Simulation summary

A sheet of TlI (+6% biaxial strain in its plane) was studied in LAK, where its calculated band gap Eg equals 3.33 eV.
Within revPBE, ZrWN2 (R-3m, No. 166) is found to have a cell volume per atom of 11.3 Å³ per atom.